Simulation summary

* ReMoS$_{2}$Se$_{2}$ in Cm, #8, under biaxial strain of +1% in the (100) plane: PBE+D3(BJ) electronic density of states near the Fermi level (within about 0.2 eV) 0.442 states/eV per atom, strain-induced change in total energy 1.891 meV per atom, mean in-plane stress σ$_{∥}$ (positive = tensile) 1.743 GPa